First-principles data

amorphous Hf0.7Dy0.3O1.85 on 4H-SiC was studied in r²SCAN (remark: a learned potential made the glass), where its insulator density equals 8.797 g/cm³ and its insulator's optical permittivity equals 4.014.
Within r²SCAN, La0.7Sc0.3O1.5/4H-SiC (remark: a learned potential made the glass) is found to have an insulator density of 5.447 g/cm³ and an insulator's optical permittivity of 4.137.
Within r²SCAN, amorphous Ge0.6Al0.4O1.8 on Si (remark: a learned potential made the glass; this method failed its lab check) is found to have an insulator density of 3.219 g/cm³ and an insulator's optical permittivity of 2.498.
Within r²SCAN, amorphous La0.8Nb0.2O1.7 on GaN (remark: a learned potential made the glass) is found to have an insulator density of 5.652 g/cm³ and an insulator's optical permittivity of 4.124.